DFT (PBEsol) predicts that Ca-Hf co-doped wurtzite AlN with 16.7% Ca and 16.7% Hf on the cation sites ((0001) film, -2% biaxial strain, one Al32Ca8Hf8N48 SQS, lowest-barrier unconstrained switching path found, 48 f.u.) (remark: not checked against measurements) has a barrier height for polarization switching of 38.2 meV per formula unit.
DFT (r2SCAN) gives the monoclinic β polymorph of Ga2O3 (C2/m) with Ga-site Bi doping (site fraction 4.17%, dopant density 1.6×10²¹/cm³) (periodic array of neutral dopants, site beside 6 O, at the undoped r2SCAN lattice, lowest competing form, moved to the site beside 4 O, site symmetry m) (remark: not checked against measurements) an energy relative to the preferred form with site symmetry m of 0.54 eV, an average distance from Bi to its nearest neighbors of 2.130 Å, a shortest bond length around Bi of 2.102 Å, a d_max(Bi–NN) of 2.181 Å and an off-site displacement of the bismuth atom of 0.04 Å.